Crystal  System  Method  Remark  Conduction-electron optical mass m_opt [m_0]  Unscreened plasma energy ħω_p [eV]
HfS2 (P-3m1) with Br on 5.56% of the S sites (1.7×10²¹ cm⁻³)  bulk layered crystal, periodic array of neutral dopants, at the undoped r2SCAN+rVV10 lattice, no spin-orbit coupling  r2SCAN on r2SCAN+rVV10 geometries  the same calculation in HSE06 missed its lab check  0.759  1.73